Computed values

formula	space group	case	method	remark	result	experiment
adsorbate-free Ru (0001) facet	-	N atom (bonded to 2 C and Zr, and to Ru of the surface; one of 3 alike) of intact adsorbed ZrCp(NMe2)3, adsorption density 0.99 nm⁻²	RPBE ΔSCF on r2SCAN+rVV10 geometries	its lab check passed, but had no case like this	core-level N 1s binding energy (from the Fermi level, calibrated to one measured line) 398.87 eV	-
Mo(110) (clean surface)	-	ordered monolayer of the carboxylic acid C13H10O2 (R-COOH → RCOO* + ½ H2, R = biphenyl-4-yl), 4.09 molecules/nm², 2 per cell	rev-vdW-DF2	a carboxylate has bent over, and binds through its carbon too	mean number of bonds to the surface 6 per molecule; mean bond length from the molecule's O to the surface's Mo 2.18 Å; mean bond length from the molecule's C to the surface's Mo 2.51 Å	-
gaseous TiCl3(NC4H8)	-	name: trichloro(pyrrolidino)titanium	binary-encounter-Bethe (BEB) theory on Hartree-Fock orbitals with an ωB97M-V threshold	not checked against measurements; Hartree-Fock's electronic state may differ from DFT's	total electron-impact ionization cross section at 10 eV 0.121 Å²; total electron-impact ionization cross section at 12 eV 0.404 Å²; total electron-impact ionization cross section at 15 eV 2.27 Å²; total electron-impact ionization cross section at 20 eV 7.52 Å²; total electron-impact ionization cross section at 30 eV 15.1 Å²; total electron-impact ionization cross section at 50 eV 21.6 Å²	-
Si(110), with one H on each top Si atom	-	etch step I(g) → I (on its neighbour Si), with the surface's Si-Si parted (the first reaction of I• near the Si-Si chain bond of (*Si)(*SiH)2SiI), 1.25 nm² cell	RPBE//r2SCAN+rVV10	r2SCAN+rVV10 missed its lab check on barriers; a barrierless path may exist; another bond may react more easily; semilocal DFT tends to lower or remove radicals' barriers	activation barrier (from the adsorbed state) 0.31 eV; reverse barrier 0.17 eV	-
one Ar atom on free-standing monolayer h-BN with a ten-atom hole (two fused rings) whose 8 rim atoms each carry one H	-	transition state for passage through the defect, whose two faces differ after relaxation, one taken as the upper	HSE06-D3(BJ) on r2SCAN+rVV10 geometries	-	calculated gap between the filled and empty levels at Γ (in a periodic sheet of 94 atoms) 5.63 eV	-
gas-phase ion-pair formation e⁻ + Si(OtBu)2 → Si(OtBu)⁺ + OtBu⁻ + e⁻	-	-	B2GP-PLYP-D3(BJ)//ωB97X-D3(BJ)	not checked against measurements	thermochemical threshold energy at 0 K 8.78 eV	-
adsorbate-free Rh (111) facet	-	Al atom (in C2H6Al; bonded to 2 C, and to 3 Rh of the surface) of reacted AlHMe2 (split into C2H6Al (on Rh) and H (on Rh)), adsorption density 1.01 nm⁻²	RPBE ΔSCF on r2SCAN+rVV10 geometries	not checked against measurements; other products may be lower	core-level Al 2p3/2 binding-energy shift (relative to Al bonded to H and 2 C in gaseous AlHMe2, after adding the adsorbate-free surface's work function) -2.33 eV	-
AgAuTe4	P2/c	r2SCAN structure, axes b < a < c	PBEsol + Boltzmann transport with a constant relaxation time	the same calculation in r2SCAN missed its lab check on Hall coefficients for a constant mean free path; without dispersion, so weakly bound layers or chains may lie too far apart; its Fermi surface is small, so slight doping could change this greatly; it has a gap, or nearly one, in some functional, so may be no metal; so anisotropic that a polycrystal's value can lie far from the mean	ordinary weak-field Hall coefficient at 295 K (negative if electron-like) (averaged over directions) -8.02 ×10⁻¹⁰ m³/C	-
Re grown pseudomorphically on V(100)	-	3 ML coverage	r2SCAN+rVV10	the slab's magnetism may be an artefact	work function 4.65 eV; shortest distance from the first layer to substrate V 2.54 Å; Bader charge per atom of the first layer -0.72 e; magnitude of the top layer's Hirshfeld spin moment per atom 0.00 μB; top layer's d-band centre relative to the Fermi level -0.83 eV	-
amorphous Ga-Zn oxide (Ga:Zn = 5:1)	-	O atom (bonded to 3 Ga; 3.27 Å from the defect) at an O vacancy (charge 0; the missing O was bonded to 3 Ga; nearest metals Ga at 1.6 Å, Ga at 1.6 Å, Ga at 2.3 Å, Ga at 3.3 Å and Ga at 3.7 Å)	DFT-r2SCAN	not checked against measurements; a learned potential made the glass; with the core hole its sign may differ	initial-state O 1s binding-energy shift (relative to its element's mean in the defect-free film) 0.31 eV; initial-state O 1s binding-energy shift (relative to the same atom without the defect) -0.06 eV	-
a-Hf2Si2O5N2	-	reaction Hf-O + HF → Hf-F + H-O of one molecule with one Hf-O bond, single representative site, Hf-O length 2.23 Å, attacked Hf coordination 3 O + 2 N, leaving O coordination 1 Si + 2 Hf, angles at O of 117 and 129 deg to the bond	PBE0-D3(BJ) on r2SCAN+rVV10 geometries	a learned potential made the glass; the molecule falls apart with no barrier	calculated gap of the cell at Γ (in the product) 4.85 eV	-
B1 vanadium monocarbide	-	-	optB88-vdW//rev-vdW-DF2	not checked against measurements	energy of formation -0.50 eV per atom	formation enthalpy -105.1 kJ/mol, or -0.5446 eV/atom (B1, 298 K)
Si2N2O (disilicon dinitride oxide)	Cmc2_1	O antisite on the N site, lowest formation energy configuration for each q	DFT-HSE06	not checked against measurements	transition level above valence band (+1/-1) 4.53 eV; pressure coefficient of the transition level's height above the valence band (+1/-1) 19 meV/GPa; pressure coefficient of the transition level's depth below the conduction band (+1/-1) 39 meV/GPa	-
amorphous HfO2/amorphous InGa3Zn2O8 heterostructure	-	O atom (bonded to 1 Ga at 1.86 Å, 1 Zn at 1.99 Å and 2 In at 2.32 to 2.37 Å; 3.1 Å from the defect's centre; 3.1 Å into the amorphous InGa3Zn2O8 from the interface) at C on O's site with added H (charge +3; 0.7 Å into the amorphous InGa3Zn2O8 from the interface) in a stack	r2SCAN ΔSCF on HSE06 geometries	atoms' shifts narrowly missed their lab check; one small model of the interface; includes a wider rearrangement of the stack; atoms move off their sites; a lower structure may be missing	core-level O 1s binding-energy shift (relative to the same atom without the defect) 0.45 eV	-
gaseous Co(nacnac)3	-	nacnac: N,N'-dimethyl-2,4-pentanediiminato	PBE0-D3(BJ)	-	shortest Co-N distance (centre to ligand) 1.952 Å; longest Co-N distance (centre to ligand) 1.998 Å; intrinsic atomic orbital charge on the central Co 1.17 e; Bader charge on the central Co 1.34 e	-
gaseous InMePh	-	name: methyl(phenyl)indium	PBE0-D3(BJ)//ωB97X-D3(BJ)	not checked against measurements	vertical ionization energy 6.81 eV; adiabatic ionization energy 5.74 eV; vertical electron affinity 0.99 eV; adiabatic electron affinity 1.45 eV; anion vertical detachment energy 1.74 eV	-
gas-phase reaction SiBr2I2 → SiBr2I + I	-	-	PBE0-D3(BJ)	-	reaction enthalpy at 298 K 272.9 kJ/mol; reaction entropy at 298 K and 1 bar 147 J/(mol K)	-
gas-phase reaction CH3C(O)OH + cyclo[NHSiH2NHSiH2] → CH3C(O)OSiH2NHSiH2NH2	-	second reactant: a molecular model of a silazane ring of two Si; surface modeled: silicon nitride	transition-state theory with Eckart tunneling on ωB97M-V//ωB97X-D3(BJ)	not checked against measurements; a structure keeps a stray imaginary mode; overstated, as the saddle lies below the reactants	log10 of the reaction probability per collision (100 °C, high-pressure limit) -2.6; log10 of the reaction probability per collision (200 °C, high-pressure limit) -3.3; log10 of the reaction probability per collision (300 °C, high-pressure limit) -3.7; log10 of the reaction probability per collision (400 °C, high-pressure limit) -4.0	-
Sn(tBu)(NMe2)3 adsorbed on bare Cu(111)	-	undissociated, 0.67 molecules/nm²	r2SCAN+rVV10	partly dissociated, with a bond stretched by over 18%; at best metastable, as a reacted form is lower in r2SCAN+rVV10	net Bader charge on the adsorbate -0.45 e; work function change on adsorption -1.12 eV	-
C adlayer on the mixed N/Ti-terminated TiN(100) surface	-	lateral cell area: 1.07 nm²	rev-vdW-DF2	-	work function (0.9 per nm²) 3.68 eV; mean Bader charge per adsorbate (0.9 per nm²) -0.16 e; work function (3.7 per nm²) 4.98 eV; mean Bader charge per adsorbate (3.7 per nm²) -0.30 e	-
P42/nmc tetragonal ZrO2:(Sc,F), Sc on 12.5% of cation sites, F on 6.25% of anion sites	-	fully relaxed Zr28Sc4O60F4 supercell, one special quasi-random structure	r2SCAN+rVV10	this method missed its lab check	mean static permittivity (at fixed strain) 48.8; lowest principal static permittivity (at fixed strain) 18.8; middle principal static permittivity (at fixed strain) 50.2; highest principal static permittivity (at fixed strain) 77.3	-
gaseous Hhfac	-	10 Pa in 100 Pa of N2, Hhfac: hexafluoroacetylacetone (enol), hfac: hexafluoroacetylacetonate	unimolecular rate theory on PBE0-D3(BJ)	the same calculation in ωB97M-V missed its lab check on main-group rates; faster routes may be missing	log10 of an upper bound on the total one-step unimolecular decomposition rate in s⁻¹ (100 °C) -29.1; log10 of an upper bound on the total one-step unimolecular decomposition rate in s⁻¹ (200 °C) -18.5; log10 of an upper bound on the total one-step unimolecular decomposition rate in s⁻¹ (300 °C) -11.6; log10 of an upper bound on the total one-step unimolecular decomposition rate in s⁻¹ (400 °C) -6.7; temperature at which an upper bound on the total one-step unimolecular decomposition rate reaches 0.01 s⁻¹ 535 °C	-
gas-phase ligand-exchange reaction RhCl(PF3)2 + Si2H6 → RhH(PF3)2 + SiH3SiH2Cl	-	-	r2SCAN-D4//ωB97X-D3(BJ)	not checked against measurements	reaction enthalpy at 298 K 21.9 kJ/mol	-
amorphous In-Ga oxide (In:Ga = 2:1)	-	In atom (with a share of the trapped electrons; neighbours O at 2.05, 2.14, 2.18 and 2.20 Å; nearest metal In at 2.78 Å; 4.86 Å from the defect) at interstitial H (charge -1; as a hydroxyl; nearest metals Ga at 2.4 Å, In at 2.5 Å, Ga at 2.6 Å, In at 2.6 Å and In at 2.7 Å)	LAK on r2SCAN geometries	such values missed their lab check, which had only other elements; a learned potential made the glass; metals trap two of the electrons, and in HSE06 such forms are almost never as stable as charge +1	quadrupole coupling C_Q of ¹¹⁵In -130 MHz; field-gradient asymmetry η 0.75	-
monoclinic HfO2	P21/c	Al on Hf's site next to interstitial F, charge -1, spin 1/2, about C1 symmetry, nucleus: Al with 5 O at 1.83 to 2.13 Å, part of the defect, 3.58 Å from the atom with the most spin	r2SCAN on HSE06 geometries	this charge is never the stable one; the isotropic part lacks core polarization	isotropic ²⁷Al hyperfine coupling a -0.18 MHz; axial ²⁷Al hyperfine coupling b (A∥ = a + 2b) 0.31 MHz	-
the intermediate in the aqueous cleavage of the Si-C bond of Si(OH)3-C≡CH (a cluster model of a low-k film, as made or after a plasma) by HF	-	3 further explicit waters, etchant at 1 mol/L, associative path; at this point: adduct	ωB97M-V/SMD//B3LYP-D4	-	Si-C Wiberg bond order (bond to the leaving group) 0.71; intrinsic atomic orbital charge on the central Si 1.82 e; intrinsic atomic orbital charge on the leaving C -0.47 e; Si-F Wiberg bond order (new bond) 0.47	-
the gas-phase dissociation Ni(O)H⁺ (rearranged) → NiH + O⁺	-	-	ωB97M-V//ωB97X-D3(BJ)	not checked against measurements	dissociation energy at 0 K 10.30 eV	-
4H-SiC	P63mc	vacancy of C, 4H polytype, charge +1, spin 1/2, on the quasi-cubic site of C, about Cs symmetry, nucleus: Si with 3 C at 1.86 to 1.91 Å, 3.04 Å from the atom with the most spin	PBEsol on HSE06 geometries	-	net spin on the atom (in its Voronoi cell) 0.126 electrons	-
interstitial H in a stack of amorphous Al2O3 between Mo(110) electrodes with 6.2 more O per nm²	-	5.0 Å from the electrode's outer plane at interface 1, in the amorphous Al2O3, 8.9×10¹³ per cm²	LAK	one site in one model	number of Bader electrons that the electrode gains from the defect 0.24; Bader charge of the H atom 0.61 e	-
methylated amorphous SiO2 as a model for SiOCH, with 2.8 Si–CH3 nm⁻² and 1.4 OH nm⁻²	-	HfCl4 adsorbed on a full inhibitor layer of butylphosphonic acid (bound by BuPO3H2 + OH* → PC4H10O3* + H2O; 0.7 per nm²), slab cell with a surface area of 1.45 nm²	HSE06-D3(BJ)//r2SCAN+rVV10	not checked against measurements; one patch of a glass that a learned potential made; the slab may have a lower form	molecular adsorption energy (negative if bound) -1.74 eV	-
SiH2F* dissociation to SiH2* + F* over the Ru/Si-terminated CsCl-type RuSi(110) slab	-	-	harmonic transition-state theory on RPBE//rev-vdW-DF2	-	log10 of the forward rate constant in s⁻¹ (200 °C) 2.6; log10 of the forward rate constant in s⁻¹ (300 °C) 4.3; log10 of the forward rate constant in s⁻¹ (400 °C) 5.5; log10 of the backward rate constant in s⁻¹ (300 °C, per site at unit coverages) 11.2	-
HI adsorbed on Al/Ni-terminated NiAl(110) precovered with 4.3 I per nm²	-	0.94 nm² cell	optB88-vdW//rev-vdW-DF2	the same calculation in rev-vdW-DF2 missed its lab check on clean surfaces; an adsorbed state may be short-lived; it binds differently on the clean surface	change in adsorption energy from the clean surface (positive if weaker) 0.11 eV	-